Computed values

Q: What does r²SCAN give for an In atom (bonded to 6 O; 3.22 Å from the defect) at interstitial H (charge -1; as a hydroxyl; nearest metals Ga at 2.4 Å, In at 2.6 Å, In at 2.6 Å, Zn at 3.0 Å and Ga at 3.2 Å) in amorphous InGaZnO4 cooled from the melt at 270 K/ps (remark: such values missed their lab check, which had only other elements; a learned potential made the glass; it may ionize in a larger cell; metals trap two of the electrons, and in HSE06 such forms are almost never as stable as charge +1; includes a lasting rearrangement of the glass)?
A: The ¹¹⁵In NQCC (C_Q) is 139 MHz and the quadrupolar asymmetry parameter η_Q is 0.43.